DFT results

MnFePtNi3 in P4mm, (110) slab, 7.4 Å thin film by HSE06 hybrid DFT => calculated E_g 0.00 eV
CoCuAu4Sn8 in P-1 by optB88-vdW => calculated E_g 0.00 eV